rutile SnO2, (100)-oriented surface, 9.5 Å thick / MACE-MPA-0 (machine-learned potential) / surface energy: 1.15 J/m2
PtSn4 [Ccce], (001) surface, 6.5 Å film / DFT-PBE / surface energy: 0.57 J/m2
TiO2-II [Pbcn, No. 60], (010)-oriented surface, 11.2 Å thick / DFT-r2SCAN / surface energy: 1.14 J/m2; vs measured: TiO2 (rutile, P42/mnm): mean surface energy = 2.2 J/m² (anhydrous surface)
Ta2Si [I4/mcm, No. 140], (101)-oriented surface, 9.7 Å thick / DFT-PBEsol / surface energy: 2.86 J/m2
Al3P2As [Imm2, No. 44], (010)-oriented surface, 11.7 Å thick / DFT-PBEsol / surface energy: 0.99 J/m2
GdN [Fm-3m, No. 225], (001)-oriented surface, 12.2 Å thick / PET-OMat-S (machine-learned potential) / surface energy: 0.80 J/m2
Zn2SSe [P3m1], (11-20) surface, 7.9 Å film / DFT-PBE / surface energy: 0.30 J/m2
Zr2HfN3 [I4/mmm, No. 139], (110)-oriented surface, 9.1 Å thick / DFT-PBE (remark: doubtful: it includes the strain energy of another functional's geometry) / surface energy: 1.50 J/m2
tetragonal ZrO2, (100)-oriented surface, 3.6 Å thick / DFT-PBEsol / surface energy: 0.95 J/m2; vs measured: ZrO2 (tetragonal, P42/nmc): mean surface energy = 0.9 J/m² (nanostructure, surface enthalpy, nanocrystalline samples, area from XRD crystallite size, oxide melt solution calorimetry)
SnSSe [I4_1md, No. 109], (110)-oriented surface, 10.6 Å thick / PET-OMat-S (machine-learned potential) / surface energy: 0.25 J/m2
AlIn2N3 [Cmc2_1, No. 36], (100)-oriented surface, 15.4 Å thick / DFT (LDA) (remark: doubtful: it includes the strain energy of another functional's geometry) / surface energy: 1.79 J/m2
HgCd3S2Se2 [Cm, No. 8], (010)-oriented surface, 10.8 Å thick / PBE+D3 (remark: doubtful: it includes the strain energy of another functional's geometry) / surface energy: 0.40 J/m2
NaK2Cl3 [I4/mmm, No. 139], (110)-oriented surface, 9.3 Å thick / DFT (LDA) (remark: doubtful: it includes the strain energy of another functional's geometry) / surface energy: 0.19 J/m2
Hg2AsI [R3m, No. 160], (11-20)-oriented surface, 8.9 Å thick / DFT-r2SCAN (remark: doubtful: it includes the strain energy of another functional's geometry) / surface energy: 0.07 J/m2
rutile VO2, (001)-oriented surface, 5.6 Å thick / vdW-DF / surface energy: 1.08 J/m2
Cs3BrI2 [Cmmm, No. 65], (100)-oriented surface, 12.6 Å thick / DFT-PBEsol / surface energy: 0.13 J/m2
α-Bi2O3 [P2_1/c, No. 14], (010)-oriented surface, 8.1 Å thick / DFT-r2SCAN / surface energy: 0.30 J/m2
CuCoSi4 [R-3m, No. 166], (11-20)-oriented surface, 3.8 Å thick / PET-OMat-S (machine-learned potential) / surface energy: 1.18 J/m2
CoMo [P4/mmm, No. 123], (101)-oriented surface, 17.0 Å thick / SevenNet-0 (machine-learned potential) / surface energy: 2.34 J/m2
SiC [P6_3/mmc, No. 194], (11-20)-oriented surface, 4.3 Å thick / revPBE (remark: doubtful: it includes the strain energy of another functional's geometry) / surface energy: 2.92 J/m2; vs measured: SiC (hexagonal, P63mc): mean surface energy = 3 J/m²
hcp Rh, (0001)-oriented surface, 10.8 Å thick / DFT-r2SCAN (remark: doubtful: it includes the strain energy of another functional's geometry) / surface energy: 2.06 J/m2
CoMn [Pm-3m, No. 221], (110)-oriented surface, 6.0 Å thick / PET-OMat-S (machine-learned potential) / surface energy: 2.42 J/m2
TiHfS4 [Cmmm, No. 65], (010)-oriented surface, 8.4 Å thick / DFT-PBEsol / surface energy: 0.26 J/m2
NbZr [P2_1/m, No. 11], (001)-oriented surface, 22.6 Å thick / DFT-PBEsol / surface energy: 1.81 J/m2